Relaxed structures from a DFT study of Y at the Σ5 (001) twist grain boundary in fcc Cu

They can include metastable forms and reference structures, such as a clean host or a free molecule. Learned potentials proposed many of the starting structures, and made any amorphous part.

A periodic cell (Cu149Y), relaxed in r2SCAN with the first 20 atoms held:
150
Lattice="5.6536 5.6536 0 -5.6536 5.6536 0 -2.8221 -0.5261 27.4167" pbc="T T T"
Cu 0.778 2.521 0.184
Cu -0.217 4.824 0.183
Cu -3.695 6.005 0.18
Cu 1.959 6.004 0.18
Cu -1.391 6.999 0.187
Cu 4.263 6.999 0.187
Cu 0.778 8.175 0.184
Cu -0.217 10.479 0.183
Cu -1.39 2.632 25.441
Cu -3.695 3.625 25.447
Cu -5.87 4.803 25.442
Cu -0.216 4.804 25.442
Cu -4.876 7.107 25.445
Cu 0.778 7.106 25.445
Cu -1.39 8.286 25.441
Cu -3.695 9.279 25.447
Cu -2.543 0.307 25.665
Cu -2.543 5.96 25.665
Cu -5.37 3.142 27.379
Cu 0.284 3.142 27.379
Cu -0.875 3.118 1.908
Cu -4.215 4.23 1.905
Cu 1.437 4.228 1.907
Cu -1.99 5.345 1.908
Cu 3.662 5.344 1.906
Cu -3.102 7.656 1.909
Cu 2.552 7.656 1.909
Cu -0.876 8.771 1.908
Cu 0.284 0.847 1.971
Cu 0.283 6.5 1.97
Cu -1.422 1.413 3.698
Cu 0.848 2.552 3.702
Cu -2.546 3.676 3.708
Cu 3.107 3.673 3.711
Cu -0.285 4.796 3.694
Cu -3.668 5.936 3.701
Cu 1.985 5.933 3.698
Cu -1.425 7.067 3.701
Cu 0.845 8.206 3.697
Cu -0.285 10.45 3.693
Cu 0.281 0.847 5.472
Cu -0.847 3.112 5.475
Cu -4.247 4.245 5.476
Cu 1.411 4.24 5.483
Cu -1.979 5.373 5.483
Cu 3.678 5.367 5.475
Cu 0.277 6.498 5.465
Cu -3.113 7.632 5.489
Cu 2.539 7.632 5.471
Cu -0.852 8.762 5.481
Cu -1.419 1.418 7.24
Cu -2.553 3.673 7.242
Cu 1.981 5.94 7.24
Cu 0.846 8.191 7.24
Cu 0.842 2.541 7.265
Cu -0.285 4.807 7.258
Cu -3.677 5.937 7.265
Cu -1.414 7.069 7.264
Cu -2.549 9.331 7.265
Cu -0.285 10.46 7.258
Cu -0.883 3.1 9.023
Cu -4.235 4.209 9.022
Cu 1.401 4.257 9.029
Cu -1.975 5.357 9.029
Cu 3.66 5.403 9.022
Cu -5.392 6.494 9.03
Cu 0.31 6.513 9.023
Cu -3.113 7.635 9.05
Cu 2.539 7.632 9.043
Cu -0.836 8.773 9.03
Cu 0.8 2.539 10.765
Cu -5.942 4.807 10.794
Cu -0.29 4.808 10.791
Cu -3.675 5.894 10.763
Cu -1.372 7.076 10.766
Cu -2.555 9.376 10.768
Cu -1.467 1.388 10.876
Cu -2.523 3.628 10.875
Cu 1.949 5.986 10.877
Cu 0.892 8.225 10.877
Cu -0.68 2.975 12.656
Cu -4.111 4.419 12.654
Cu 1.223 4.489 12.685
Cu -1.801 5.115 12.698
Cu 3.533 5.194 12.667
Cu -5.628 6.323 12.692
Cu 0.104 6.635 12.662
Cu -0.597 8.947 12.696
Cu -3.113 1.986 12.866
Y -3.11 7.633 12.872
Cu -5.94 4.821 14.676
Cu -0.279 4.826 14.674
Cu -1.462 2.539 14.84
Cu -3.648 3.651 14.836
Cu 3.084 6.006 14.839
Cu 0.893 7.118 14.836
Cu 1.999 3.783 14.901
Cu -2.558 5.867 14.909
Cu -4.896 7.101 14.905
Cu -1.331 8.201 14.909
Cu -0.877 0.855 16.63
Cu 0.265 3.163 16.596
Cu -1.964 4.231 16.63
Cu -4.274 5.372 16.598
Cu 1.398 5.419 16.627
Cu -0.829 6.489 16.598
Cu -3.112 7.652 16.575
Cu 0.311 8.799 16.628
Cu -1.947 9.934 16.6
Cu -3.111 2 16.652
Cu -1.403 2.558 18.404
Cu -3.669 3.704 18.405
Cu 1.983 3.693 18.369
Cu -5.935 4.825 18.398
Cu -0.281 4.825 18.398
Cu 3.1 5.947 18.403
Cu -2.55 5.958 18.368
Cu -4.806 7.093 18.369
Cu 0.836 7.096 18.404
Cu -1.414 8.214 18.368
Cu -3.111 7.653 20.148
Cu -0.845 0.866 20.166
Cu -3.111 1.999 20.159
Cu -5.375 3.134 20.176
Cu 0.289 3.128 20.169
Cu -1.973 4.264 20.165
Cu -4.239 5.396 20.159
Cu 1.409 5.386 20.165
Cu -0.855 6.525 20.159
Cu -1.978 9.907 20.158
Cu -2.545 0.301 21.926
Cu -1.421 2.563 21.937
Cu -3.666 3.697 21.937
Cu -5.936 4.834 21.942
Cu -0.283 4.833 21.941
Cu -2.546 5.958 21.927
Cu -4.803 7.08 21.937
Cu 0.847 7.079 21.936
Cu -1.424 8.217 21.937
Cu -3.665 9.346 21.936
Cu -3.101 1.973 23.722
Cu -5.37 3.128 23.661
Cu 0.285 3.13 23.66
Cu -1.989 4.287 23.725
Cu -4.214 5.4 23.725
Cu 1.44 5.4 23.725
Cu -6.527 6.513 23.723
Cu -0.874 6.512 23.721
Cu -3.1 7.627 23.725
Cu -1.989 9.939 23.723

A periodic cell (Cu149Y), relaxed in r2SCAN with the first 20 atoms held:
150
Lattice="5.6536 5.6536 0 -5.6536 5.6536 0 -2.8221 -0.5261 27.4167" pbc="T T T"
Cu 0.778 2.521 0.184
Cu -0.217 4.824 0.183
Cu -3.695 6.005 0.18
Cu 1.959 6.004 0.18
Cu -1.391 6.999 0.187
Cu 4.263 6.999 0.187
Cu 0.778 8.175 0.184
Cu -0.217 10.479 0.183
Cu -1.39 2.632 25.441
Cu -3.695 3.625 25.447
Cu -5.87 4.803 25.442
Cu -0.216 4.804 25.442
Cu -4.876 7.107 25.445
Cu 0.778 7.106 25.445
Cu -1.39 8.286 25.441
Cu -3.695 9.279 25.447
Cu -2.543 0.307 25.665
Cu -2.543 5.96 25.665
Cu -5.37 3.142 27.379
Cu 0.284 3.142 27.379
Cu -0.889 3.116 1.91
Cu -4.229 4.227 1.911
Cu 1.425 4.227 1.912
Cu -2.002 5.341 1.911
Cu 3.652 5.342 1.909
Cu -3.115 7.653 1.912
Cu 2.539 7.653 1.912
Cu -0.888 8.769 1.91
Cu 0.27 0.843 1.974
Cu 0.27 6.497 1.974
Cu -1.448 1.407 3.704
Cu 0.82 2.547 3.704
Cu -2.571 3.668 3.717
Cu 3.083 3.669 3.714
Cu -0.311 4.79 3.705
Cu -3.693 5.929 3.705
Cu 1.961 5.93 3.706
Cu -1.447 7.061 3.704
Cu 0.822 8.201 3.706
Cu -0.309 10.445 3.704
Cu 0.242 0.839 5.478
Cu -0.888 3.098 5.492
Cu -4.279 4.234 5.491
Cu 1.373 4.233 5.487
Cu -2.016 5.36 5.49
Cu 3.637 5.363 5.488
Cu 0.243 6.493 5.478
Cu -3.15 7.624 5.484
Cu 2.503 7.625 5.491
Cu -0.887 8.756 5.488
Cu -1.466 1.399 7.27
Cu 0.8 2.53 7.26
Cu -2.595 3.664 7.277
Cu 3.057 3.666 7.266
Cu -0.332 4.795 7.27
Cu -3.726 5.926 7.265
Cu 1.924 5.925 7.264
Cu -1.466 7.057 7.259
Cu 0.792 8.19 7.266
Cu -0.336 10.452 7.271
Cu -0.894 3.086 9.043
Cu -4.31 4.234 9.046
Cu 1.357 4.22 9.048
Cu -5.428 6.493 9.049
Cu 0.208 6.495 9.038
Cu -3.168 7.618 9.043
Cu 2.471 7.612 9.042
Cu -0.922 8.753 9.049
Cu -2.042 5.366 9.051
Cu 3.601 5.357 9.056
Cu -1.484 1.399 10.817
Cu -2.621 3.641 10.778
Cu -6.018 4.802 10.816
Cu -0.333 4.781 10.8
Cu -3.751 5.94 10.843
Cu 1.857 5.938 10.827
Cu -1.493 7.064 10.849
Cu 0.755 8.194 10.828
Cu 0.817 2.505 10.862
Cu -2.635 9.297 10.853
Cu -3.204 2.018 12.544
Cu -2.033 5.258 12.473
Cu -0.857 3.062 12.594
Cu 1.295 4.234 12.621
Cu -4.31 4.305 12.645
Cu 3.488 5.372 12.564
Cu -5.485 6.421 12.631
Cu -0.907 8.802 12.578
Cu 0.09 6.512 12.723
Cu -3.115 7.578 12.81
Cu -1.58 1.416 14.348
Cu -2.497 3.653 14.323
Cu -6.423 4.792 14.403
Cu 1.852 6.14 14.372
Cu 0.917 8.355 14.386
Cu 0.705 2.171 14.476
Cu -0.136 4.625 14.635
Cu -2.091 6.063 14.623
Cu 2.339 3.858 14.758
Cu -1.364 8.19 14.866
Y -4.272 5.341 15.93
Cu -3.187 2.097 16.338
Cu -0.926 1.049 16.595
Cu 0.434 3.143 16.628
Cu -1.77 4.188 16.564
Cu 1.481 5.383 16.612
Cu -0.76 6.427 16.584
Cu -2.99 7.75 16.572
Cu -1.854 10.053 16.614
Cu 0.185 8.664 16.689
Cu -3.634 3.681 18.309
Cu -2.51 5.943 18.323
Cu -4.757 7.097 18.347
Cu -2.511 0.361 18.371
Cu -1.387 2.598 18.393
Cu 2.052 3.721 18.404
Cu -0.22 4.825 18.411
Cu -5.891 4.856 18.384
Cu 0.905 7.074 18.378
Cu -1.398 8.204 18.426
Cu -5.33 3.136 20.148
Cu -1.96 4.272 20.145
Cu -4.201 5.391 20.126
Cu -0.811 0.887 20.15
Cu -3.079 2.012 20.168
Cu 0.316 3.138 20.175
Cu 1.456 5.404 20.169
Cu -0.815 6.524 20.161
Cu -3.09 7.644 20.152
Cu -1.944 9.929 20.165
Cu -2.516 0.308 21.928
Cu -1.4 2.574 21.933
Cu -3.649 3.705 21.934
Cu -5.907 4.839 21.924
Cu -0.264 4.842 21.933
Cu -2.526 5.958 21.921
Cu -4.781 7.078 21.93
Cu 0.873 7.089 21.936
Cu -1.399 8.221 21.924
Cu -3.646 9.35 21.935
Cu -3.087 1.977 23.722
Cu -5.361 3.134 23.657
Cu 0.295 3.131 23.657
Cu -1.977 4.29 23.721
Cu -4.203 5.403 23.726
Cu 1.452 5.402 23.72
Cu -6.513 6.514 23.717
Cu -0.862 6.517 23.718
Cu -3.088 7.629 23.719
Cu -1.976 9.94 23.719

A periodic cell (Cu149Y), relaxed in r2SCAN with the first 20 atoms held:
150
Lattice="5.6536 5.6536 0 -5.6536 5.6536 0 -2.8221 -0.5261 27.4167" pbc="T T T"
Cu 0.778 2.521 0.184
Cu -0.217 4.824 0.183
Cu -3.695 6.005 0.18
Cu 1.959 6.004 0.18
Cu -1.391 6.999 0.187
Cu 4.263 6.999 0.187
Cu 0.778 8.175 0.184
Cu -0.217 10.479 0.183
Cu -1.39 2.632 25.441
Cu -3.695 3.625 25.447
Cu -5.87 4.803 25.442
Cu -0.216 4.804 25.442
Cu -4.876 7.107 25.445
Cu 0.778 7.106 25.445
Cu -1.39 8.286 25.441
Cu -3.695 9.279 25.447
Cu -2.543 0.307 25.665
Cu -2.543 5.96 25.665
Cu -5.37 3.142 27.379
Cu 0.284 3.142 27.379
Cu -0.876 3.119 1.908
Cu -4.216 4.229 1.905
Cu 1.438 4.229 1.905
Cu -1.99 5.345 1.905
Cu 3.663 5.345 1.907
Cu -3.102 7.657 1.907
Cu 2.551 7.657 1.908
Cu -0.877 8.772 1.909
Cu 0.283 0.846 1.971
Cu 0.283 6.5 1.97
Cu -1.423 1.414 3.696
Cu 0.846 2.553 3.698
Cu -2.547 3.676 3.709
Cu 3.106 3.676 3.708
Cu -0.286 4.797 3.697
Cu -3.669 5.934 3.697
Cu 1.984 5.935 3.699
Cu -1.424 7.067 3.699
Cu 0.844 8.207 3.697
Cu -0.286 10.45 3.698
Cu 0.278 0.85 5.468
Cu -0.85 3.111 5.479
Cu -4.243 4.243 5.479
Cu 1.407 4.244 5.479
Cu -1.979 5.37 5.481
Cu 3.672 5.371 5.479
Cu 0.277 6.5 5.468
Cu -3.115 7.633 5.474
Cu 2.539 7.633 5.473
Cu -0.852 8.761 5.479
Cu -1.422 1.417 7.247
Cu -3.677 5.943 7.246
Cu 0.846 8.195 7.246
Cu -2.553 9.326 7.249
Cu 0.841 2.551 7.254
Cu -2.542 3.677 7.256
Cu -0.286 4.808 7.267
Cu 1.967 5.938 7.253
Cu -1.417 7.061 7.254
Cu -0.287 10.462 7.253
Cu -0.849 3.112 9.05
Cu 1.406 4.248 9.049
Cu -4.237 4.251 9.013
Cu -1.984 5.369 9.049
Cu 3.659 5.366 9.014
Cu -5.384 6.513 9.014
Cu 0.272 6.504 9.048
Cu -3.116 7.634 9.02
Cu 2.538 7.635 9.019
Cu -0.846 8.756 9.013
Cu -1.436 1.389 10.793
Cu 0.874 2.527 10.822
Cu -2.57 3.645 10.821
Cu -5.945 4.809 10.769
Cu -0.291 4.812 10.845
Cu -3.71 5.955 10.794
Cu 1.991 5.974 10.823
Cu -1.453 7.089 10.824
Cu 0.857 8.229 10.79
Cu -2.522 9.315 10.79
Cu -0.839 3.031 12.517
Cu 1.49 4.258 12.51
Cu -2.074 5.354 12.522
Cu 0.261 6.597 12.519
Cu -4.296 4.271 12.583
Cu 3.709 5.345 12.587
Cu -5.41 6.46 12.587
Cu -0.828 8.815 12.584
Cu -3.113 1.986 12.752
Cu -3.117 7.636 12.75
Cu -5.938 4.821 14.558
Y -0.277 4.819 14.554
Cu -1.594 2.314 14.735
Cu 2.239 3.513 14.726
Cu -2.788 6.136 14.74
Cu 1.03 7.333 14.736
Cu -3.499 3.828 14.76
Cu 2.939 5.824 14.768
Cu -4.935 7.259 14.76
Cu -1.276 8.043 14.768
Cu -0.872 0.819 16.547
Cu -4.288 5.416 16.547
Cu 0.312 8.831 16.548
Cu -1.928 9.886 16.548
Cu -3.109 1.998 16.633
Cu -3.109 7.654 16.63
Cu 0.276 3.08 16.654
Cu -2.023 4.264 16.657
Cu 1.461 5.384 16.658
Cu -0.839 6.566 16.658
Cu -2.511 0.291 18.397
Cu -1.42 2.548 18.391
Cu -3.705 3.704 18.399
Cu 1.994 3.684 18.391
Cu -5.934 4.825 18.378
Cu -0.281 4.822 18.369
Cu -2.559 5.964 18.389
Cu -4.816 7.056 18.398
Cu 0.857 7.103 18.392
Cu -1.4 8.249 18.399
Cu 1.416 5.386 20.15
Cu -0.841 0.867 20.175
Cu -3.109 1.998 20.156
Cu -5.376 3.13 20.185
Cu 0.281 3.127 20.162
Cu -1.978 4.262 20.151
Cu -4.241 5.383 20.174
Cu -0.844 6.523 20.15
Cu -3.11 7.651 20.157
Cu -1.974 9.919 20.174
Cu -2.547 0.306 21.93
Cu -1.421 2.566 21.935
Cu -3.663 3.69 21.942
Cu -5.935 4.833 21.945
Cu -0.282 4.833 21.929
Cu -2.542 5.955 21.924
Cu -4.8 7.081 21.942
Cu 0.849 7.076 21.933
Cu -1.425 8.213 21.942
Cu -3.667 9.348 21.935
Cu -3.1 1.972 23.728
Cu -5.369 3.126 23.661
Cu 0.284 3.131 23.66
Cu -1.987 4.285 23.721
Cu -4.212 5.399 23.726
Cu 1.438 5.4 23.722
Cu -6.526 6.513 23.723
Cu -0.872 6.51 23.72
Cu -3.1 7.625 23.728
Cu -1.99 9.94 23.723

A periodic cell (Cu149Y), relaxed in r2SCAN with the first 20 atoms held:
150
Lattice="5.6536 5.6536 0 -5.6536 5.6536 0 -2.8221 -0.5261 27.4167" pbc="T T T"
Cu 0.778 2.521 0.184
Cu -0.217 4.824 0.183
Cu -3.695 6.005 0.18
Cu 1.959 6.004 0.18
Cu -1.391 6.999 0.187
Cu 4.263 6.999 0.187
Cu 0.778 8.175 0.184
Cu -0.217 10.479 0.183
Cu -1.39 2.632 25.441
Cu -3.695 3.625 25.447
Cu -5.87 4.803 25.442
Cu -0.216 4.804 25.442
Cu -4.876 7.107 25.445
Cu 0.778 7.106 25.445
Cu -1.39 8.286 25.441
Cu -3.695 9.279 25.447
Cu -2.543 0.307 25.665
Cu -2.543 5.96 25.665
Cu -5.37 3.142 27.379
Cu 0.284 3.142 27.379
Cu -0.872 3.107 1.912
Cu -4.213 4.218 1.909
Cu 1.44 4.217 1.909
Cu -1.987 5.332 1.909
Cu 3.667 5.332 1.909
Cu -3.099 7.644 1.913
Cu 2.555 7.644 1.912
Cu -0.872 8.76 1.913
Cu 0.287 0.835 1.974
Cu 0.286 6.487 1.974
Cu -1.416 1.389 3.703
Cu 0.853 2.529 3.707
Cu -2.54 3.652 3.714
Cu 3.113 3.651 3.716
Cu -0.278 4.773 3.705
Cu -3.663 5.911 3.705
Cu 1.991 5.91 3.703
Cu -1.418 7.043 3.705
Cu 0.852 8.182 3.704
Cu -0.279 10.428 3.704
Cu 0.289 0.813 5.48
Cu -0.84 3.074 5.489
Cu -4.236 4.207 5.489
Cu 1.422 4.207 5.492
Cu -1.971 5.335 5.489
Cu 3.684 5.335 5.488
Cu 0.29 6.466 5.476
Cu -3.106 7.597 5.492
Cu 2.549 7.598 5.483
Cu -0.842 8.727 5.488
Cu -1.403 1.369 7.264
Cu 0.856 2.499 7.275
Cu -2.537 3.628 7.262
Cu -0.271 4.762 7.27
Cu -3.671 5.89 7.267
Cu 1.989 5.897 7.261
Cu -1.402 7.018 7.264
Cu 0.854 8.151 7.263
Cu -2.532 9.282 7.27
Cu -0.276 10.412 7.271
Cu -4.232 4.175 9.05
Cu 1.434 4.201 9.043
Cu -1.974 5.306 9.037
Cu 3.682 5.322 9.047
Cu -5.368 6.442 9.047
Cu 0.302 6.454 9.049
Cu -3.092 7.568 9.042
Cu 2.556 7.582 9.043
Cu -0.845 3.054 9.051
Cu -0.835 8.697 9.055
Cu -1.421 1.348 10.844
Cu 0.878 2.478 10.78
Cu -2.542 3.607 10.849
Cu -5.934 4.736 10.817
Cu -0.26 4.765 10.8
Cu -3.673 5.855 10.829
Cu -1.417 6.955 10.827
Cu -2.532 9.268 10.815
Cu 2.016 5.912 10.861
Cu 0.88 8.117 10.854
Cu -0.74 3.069 12.474
Cu -3.149 7.552 12.543
Cu -4.28 4.196 12.579
Cu 1.46 4.244 12.594
Cu 3.753 5.267 12.627
Cu -5.44 6.446 12.649
Cu 0.289 6.394 12.621
Cu -0.849 8.588 12.56
Cu -1.99 5.193 12.723
Cu -3.058 1.987 12.809
Cu 0.864 2.608 14.321
Cu -2.55 9.173 14.346
Cu -5.927 4.333 14.4
Cu -3.828 6.03 14.387
Cu -1.607 6.956 14.37
Cu 2.363 5.808 14.48
Cu -1.543 3.006 14.625
Cu -0.098 4.965 14.637
Cu 0.677 7.444 14.755
Cu -3.665 3.75 14.869
Y -0.802 0.83 15.936
Cu -3.212 7.575 16.339
Cu -3.216 2.116 16.567
Cu 0.349 3.334 16.565
Cu -1.889 4.346 16.582
Cu 1.389 5.54 16.629
Cu -0.847 6.591 16.61
Cu 0.135 8.91 16.611
Cu -2.169 9.836 16.589
Cu -4.121 5.294 16.694
Cu -2.56 0.35 18.346
Cu -1.404 2.597 18.323
Cu -4.797 7.13 18.311
Cu -3.664 3.706 18.425
Cu 1.94 3.719 18.393
Cu -5.971 4.868 18.383
Cu -0.287 4.884 18.411
Cu -2.531 6.015 18.378
Cu 0.813 7.162 18.403
Cu -1.476 8.255 18.371
Cu -0.854 0.908 20.125
Cu -4.25 5.43 20.137
Cu -1.999 9.95 20.149
Cu -3.106 2.019 20.152
Cu 0.268 3.148 20.157
Cu -5.39 3.161 20.176
Cu -1.981 4.292 20.16
Cu 1.401 5.423 20.164
Cu -0.865 6.566 20.17
Cu -3.127 7.686 20.169
Cu -2.545 0.326 21.921
Cu -1.425 2.583 21.933
Cu -3.673 3.717 21.924
Cu -5.945 4.861 21.924
Cu -0.294 4.851 21.933
Cu -2.557 5.98 21.924
Cu -4.817 7.097 21.931
Cu 0.845 7.098 21.935
Cu -1.429 8.247 21.941
Cu -3.679 9.371 21.933
Cu -3.104 1.986 23.718
Cu -5.37 3.143 23.657
Cu 0.28 3.14 23.658
Cu -1.996 4.297 23.722
Cu -4.219 5.409 23.72
Cu 1.436 5.41 23.722
Cu -6.531 6.522 23.722
Cu -0.877 6.523 23.716
Cu -3.106 7.639 23.721
Cu -1.993 9.953 23.722

A periodic cell (Cu149Y), relaxed in r2SCAN with the first 20 atoms held:
150
Lattice="5.6536 5.6536 0 -5.6536 5.6536 0 -2.8221 -0.5261 27.4167" pbc="T T T"
Cu 0.778 2.521 0.184
Cu -0.217 4.824 0.183
Cu -3.695 6.005 0.18
Cu 1.959 6.004 0.18
Cu -1.391 6.999 0.187
Cu 4.263 6.999 0.187
Cu 0.778 8.175 0.184
Cu -0.217 10.479 0.183
Cu -1.39 2.632 25.441
Cu -3.695 3.625 25.447
Cu -5.87 4.803 25.442
Cu -0.216 4.804 25.442
Cu -4.876 7.107 25.445
Cu 0.778 7.106 25.445
Cu -1.39 8.286 25.441
Cu -3.695 9.279 25.447
Cu -2.543 0.307 25.665
Cu -2.543 5.96 25.665
Cu -5.37 3.142 27.379
Cu 0.284 3.142 27.379
Cu -0.878 3.131 1.911
Cu -4.22 4.242 1.911
Cu 1.434 4.243 1.91
Cu -1.993 5.358 1.912
Cu 3.662 5.358 1.912
Cu -3.104 7.67 1.91
Cu 2.549 7.67 1.91
Cu -0.878 8.784 1.911
Cu 0.28 0.86 1.975
Cu 0.28 6.513 1.974
Cu -1.429 1.439 3.706
Cu 0.84 2.578 3.703
Cu -2.551 3.7 3.716
Cu 3.101 3.702 3.714
Cu -0.291 4.822 3.705
Cu -3.674 5.961 3.704
Cu 1.98 5.962 3.705
Cu -1.428 7.092 3.704
Cu 0.841 8.232 3.705
Cu -0.292 10.476 3.706
Cu 0.27 0.886 5.478
Cu -0.859 3.146 5.492
Cu -4.25 4.281 5.489
Cu 1.401 4.281 5.487
Cu -1.986 5.408 5.49
Cu 3.663 5.41 5.492
Cu 0.272 6.54 5.476
Cu -3.122 7.67 5.483
Cu 2.533 7.672 5.492
Cu -0.86 8.801 5.487
Cu -1.427 1.462 7.275
Cu 0.832 2.592 7.263
Cu -2.555 3.729 7.269
Cu 3.093 3.722 7.263
Cu -0.292 4.862 7.271
Cu -3.688 5.991 7.26
Cu 1.96 5.99 7.268
Cu -1.425 7.117 7.263
Cu 0.83 8.25 7.264
Cu -0.297 10.512 7.269
Cu -3.134 2.051 9.043
Cu -0.857 3.177 9.046
Cu -4.252 4.314 9.036
Cu 1.4 4.297 9.047
Cu -1.993 5.445 9.05
Cu 3.647 5.42 9.043
Cu -3.129 7.691 9.043
Cu -0.874 8.82 9.047
Cu -5.38 6.566 9.053
Cu 0.263 6.577 9.056
Cu -1.451 1.49 10.781
Cu 0.848 2.621 10.845
Cu -2.553 3.767 10.828
Cu -5.968 4.857 10.799
Cu -0.291 4.886 10.815
Cu -3.685 6.015 10.849
Cu 1.958 6.007 10.816
Cu 0.843 8.321 10.827
Cu -1.452 7.161 10.852
Cu -2.59 9.365 10.861
Cu -3.079 2.073 12.544
Cu -5.488 6.553 12.475
Cu -0.789 3.179 12.647
Cu 1.324 4.359 12.63
Cu -1.946 5.429 12.576
Cu 3.619 5.381 12.598
Cu 0.275 6.69 12.561
Cu -0.86 8.886 12.62
Cu -4.236 4.434 12.723
Cu -3.17 7.64 12.805
Cu -1.443 1.373 14.321
Cu 1.974 6.108 14.349
Cu -2.401 3.607 14.385
Cu -0.305 5.301 14.405
Cu 1.035 8.325 14.369
Cu -2.944 9.47 14.481
Cu -6.128 4.672 14.633
Cu -4.689 6.642 14.627
Cu -1.249 7.848 14.756
Cu -2.568 5.891 14.861
Y 0.227 3.159 15.949
Cu -3.015 2.071 16.338
Cu -0.923 0.657 16.566
Cu -4.34 5.301 16.583
Cu 1.592 5.462 16.595
Cu -0.709 6.389 16.613
Cu -3.009 7.527 16.564
Cu 0.276 8.71 16.608
Cu -1.964 9.759 16.627
Cu -2.108 4.352 16.69
Cu -1.431 2.518 18.313
Cu 1.989 3.641 18.349
Cu -4.821 7.05 18.324
Cu -2.514 0.272 18.393
Cu -3.695 3.632 18.38
Cu -5.938 4.76 18.411
Cu -0.254 4.778 18.386
Cu -2.561 5.94 18.422
Cu 0.904 7.049 18.371
Cu -1.384 8.141 18.401
Cu -0.838 0.848 20.146
Cu 0.283 3.087 20.136
Cu -1.973 4.216 20.138
Cu -3.101 1.963 20.17
Cu -5.358 3.085 20.18
Cu -4.241 5.353 20.161
Cu 1.43 5.35 20.151
Cu -0.834 6.488 20.166
Cu -3.12 7.628 20.152
Cu -1.968 9.877 20.166
Cu -2.535 0.278 21.922
Cu -1.413 2.543 21.933
Cu -3.657 3.669 21.937
Cu -5.928 4.814 21.933
Cu -0.277 4.803 21.922
Cu -2.541 5.933 21.914
Cu 0.852 7.048 21.942
Cu -4.804 7.059 21.934
Cu -1.422 8.195 21.936
Cu -3.668 9.323 21.931
Cu -3.097 1.959 23.724
Cu -5.367 3.116 23.656
Cu 0.285 3.118 23.66
Cu -1.985 4.274 23.717
Cu -4.209 5.388 23.722
Cu 1.442 5.385 23.721
Cu -6.524 6.501 23.72
Cu -0.874 6.497 23.719
Cu -3.098 7.614 23.722
Cu -1.987 9.928 23.719
